DFT results

Crystal & Symmetry & Theory & Remark & Result \\
\hline
SrGeN2 & Cmce & r2SCAN & - & volume 15.1 Å^3/atom \\
H3 Li1 Ni1 & #221 & PBE & - & formation energy from the elements -0.25 eV/atom \\
LiMn6In2Ga2Sn2 & Amm2 & r2SCAN & - & magnetic moment 0.00 Bohr magnetons per atom \\
Sc2Pd2Pb & P4/mbm & r2SCAN & - & magnetic moment 0.00 Bohr magnetons per atom \\
Cu1 La2 S5 Sb1 & #46 & r2SCAN & - & mass density 5.31 g/cc; formation energy with respect to competing phases -2 meV atom⁻¹; cohesive energy (E$_{coh}$) 4.77 eV/atom \\
CsGaO2 & Fd-3m & HSE06 & - & calculated minimum direct band gap 4.84 eV \\
Li1 P1 Sr1 & #194 & an optimally tuned hybrid with spin-orbit coupling & - & calculated bandgap 2.33 eV \\
Fe3Te & P4/nmm & r2SCAN+rVV10 & the magnetic order is undecided & magnetic moment 2.10 Bohr magnetons per atom \\